1. interstitial Al in amorphous Ti42Si8N50, seeded in the largest open-volume sites and relaxed, site-averaged: r²SCAN (remark: a learned potential made the glass) Bader charge of Al at the saddle point of the lowest-barrier hop 2.07 e, volume enclosed by the zero-flux surfaces around Al at the lowest-barrier hop's saddle point 6.6 Å³, magnetic moment of Al at the saddle point of the lowest-barrier hop 0.0 μB, minimum Al–neighbour separation at the saddle point of the most facile hop 1.84 angstrom
2. 4H-CSi, defect pair of a boron atom occupying a carbon lattice site and a fluorine atom occupying a carbon lattice site, lowest-energy configuration for each charge state: HSE06 (remark: not checked against measurements) lowest principal value of the force dipole tensor at defect charge q = 0 (positive when it dilates the crystal) -2.5 eV, P2 (q = 0), elastic dipole tensor eigenvalue with P1 ≤ P2 ≤ P3 (positive for expansion) 14.5 eV, elastic dipole tensor, max. principal value (q = 0, > 0 for expansion) 26.3 eV
3. monoclinic HfO2, copper atom occupying a hafnium lattice site, spin magnetic moments of 2 and 1 μB in charge states -1 and -2, respectively, metastable in charge state -1: HSE06 (remark: from an extrapolated curve; such barriers missed their lab check, and real ones can be far lower) Marcus barrier for electron capture in charge state -1 1.83 eV
4. CoSi2 (space group Fm-3m), free-standing 1.13 nm thick (110) film, 6 atomic layers, with 5 F atoms/nm² adsorbed in an ordered layer on the top face, 300 K, current along [1-10], by projection on atomic spheres: r²SCAN ballistic conductance fraction on the F adatoms 0.8 %, G_layer/G_total (ballistic, layer 1 from the top, Co/Si) 18.4 %, G_layer/G_total (ballistic, layer 2 from the top, Co/Si) 14.8 %, G_layer/G_total (ballistic, layer 3 from the top, Co/Si) 14.4 %, G_layer/G_total (ballistic, layer 4 from the top, Co/Si) 14.9 %, G_layer/G_total (ballistic, layer 5 from the top, Co/Si) 14.4 %
5. gas-phase ion-pair formation e⁻ + EtOH → CH3CHOH⁺ + H⁻ + e⁻, parent molecule: ethanol: B2GP-PLYP-D3(BJ)//ωB97X-D3(BJ) (remark: not checked against measurements) thermochemical threshold at 0 K 10.09 eV
6. Cu2O(100) with a bridging OH density of 5.6 nm⁻², as a model of the native oxide on Cu, tetrakis(dimethylamido)hafnium adsorbed on a full inhibitor layer of aniline (bound by aniline + OH* → C6H6N* + H2O; 4.2 per nm²), less one molecule per cell,, 1.43 nm² slab cell, gas phase at 10 Pa: transition-state theory on optB88-vdW//r2SCAN+rVV10 (remark: not checked against measurements; with estimated vibrations) common logarithm of the fraction of sites occupied by the intact molecule at equilibrium at 250 °C, disregarding reactions -4.8
7. Ge-substituted Hf0.5Zr0.5O2 with the tetragonal P42/nmc structure and an Ge cation fraction of 18.8%, cell and ions relaxed to zero stress, single Hf13Zr13Ge6O64 SQS cell: r2SCAN+rVV10 (remark: the tetragonal cell is distorted, and is tetragonal only on average) volume/cation 33.01 Å³
8. Al (space group Fm-3m), Lomer edge dislocation, Burgers vector 1/2⟨110⟩, line along ⟨110⟩, glide plane (001), core structure: compact, dipole array with cores 42 Å apart: RPBE on PBEsol geometries (remark: not checked against measurements) E/L (core + elastic) 0.698 eV/Å
9. periodic (110) heterostructure of rutile-structured TiO2 and GeO2, period of 1 + 1 cation planes, relaxed to zero stress: r2SCAN+rVV10 (remark: not checked against measurements) energy above the phase-separated mixture of 0.5 rutile TiO2 and 0.5 rutile GeO2 39.3 meV per formula unit
10. methylated amorphous SiO2 (a model of SiOCH), with 2.8 Si-CH3 and 1.4 OH per nm², reaction O-H* + Ru(EtCp)2 → O-Ru(EtCp)* + EtCpH (Ru(EtCp)2 = bis(ethylcyclopentadienyl)ruthenium) at a full inhibitor layer of (dimethylamino)trimethylsilane (bound by SiMe3(NMe2) + H* → SiC3H9* + C2H7N; 0.7 per nm²), 1.45 nm² cell: r2SCAN+rVV10 (remark: one patch of a glass that a learned potential made; the slab may have a lower form) reacting H···C separation at the transition state 1.35 angstrom, reacting Ru···O separation at the transition state 2.14 angstrom, reacting O···H separation at the transition state 1.26 angstrom, shortest of 5 reacting Ru–C distances in the TS geometry 2.18 angstrom, maximum reacting Ru-C separation at the transition state among 5 3.02 angstrom
11. the gas-phase dissociative electron attachment e⁻ + GeCl3I → GeCl2I + Cl⁻: ωB97M-V//ωB97X-D3(BJ) (remark: not checked against measurements) thermochemical threshold at 0 K 0.07 eV
12. Al3Pd2 (space group P-3m1), carbon interstitial: PBEsol + defect scattering theory (remark: not checked against measurements) direction-averaged residual resistivity per atomic percent in the dilute limit 30.9 μΩ cm per at.%